compound & symmetry & system & method & result & measured \\
\hline
C & Fd$\bar{3}$m & -0.5% biaxial strain in the (111) plane & HSE06@PBE & computed band gap 5.29 eV & C (diamond, Fd-3m): band gap = 5.47 eV (undoped) \\
KCuVN$_2$ & P$\bar{4}$m2 & - & DFT (LDA) & density of states within about 0.2 eV of the Fermi energy 0.468 states/eV per atom; spin polarization near E$_F$ 2.77 %; largest local magnetic moment (spin contribution) 0.596 Bohr magnetons & - \\